Calculated properties

- Ca₃AlGa₂Si₂NbO₁₄ (space group C2), +0.5% uniaxial strain along [100]: DFT-PBEsol (remark: without LO-TO splitting) highest phonon wavenumber at q = 0 (without LO–TO splitting) 974 cm⁻¹
- tetragonal YC2 (space group I4/mmm), -1% uniaxial strain along [110]: CHGNet 0.3.0 (machine-learned potential) (remark: without LO-TO splitting) highest phonon wavenumber at q = 0 (without LO–TO splitting) 1598 cm⁻¹
- C (carbon) (space group R-3m), +1.2% uniaxial strain along [0001]: DFT (LDA) (remark: doubtful: the k-mesh, or the interpolation on it, may be too coarse; without LO-TO splitting) highest phonon wavenumber at q = 0 (without LO–TO splitting) 1614 cm⁻¹ [measured: unstrained C (diamond, Fd-3m): highest zone-centre phonon = 1332 cm⁻¹ (single crystal, T2g, Raman)]
- KNdSe₂ (space group R-3m): DFT-PBEsol (remark: without LO-TO splitting) highest phonon wavenumber at q = 0 (without LO–TO splitting) 168 cm⁻¹
- α-cristobalite germanium oxide (space group P4₁2₁2), -1.5% biaxial strain in the (100) plane, other dimensions held: DFT-PBEsol (remark: without LO-TO splitting) highest phonon wavenumber at q = 0 (without LO–TO splitting) 908 cm⁻¹ [measured: unstrained GeO2 (rutile, P42/mnm): highest zone-centre phonon = 870 cm⁻¹ (single crystal, B2g, Raman)]
- ZnSc₂SnN₄ (space group I-4): PET-MAD-S 1.6 (machine-learned potential) (remark: without LO-TO splitting) highest phonon wavenumber at q = 0 (without LO–TO splitting) 627 cm⁻¹
- Cs₂SrMg₂S₄ (space group C2/m): r²SCAN+D3(BJ)-ATM (remark: without LO-TO splitting) highest phonon wavenumber at q = 0 (without LO–TO splitting) 397 cm⁻¹
- Co₂Sn₃Pb (space group Fmm2): PET-OMat-S (machine-learned potential) (remark: without LO-TO splitting) highest phonon wavenumber at q = 0 (without LO–TO splitting) 198 cm⁻¹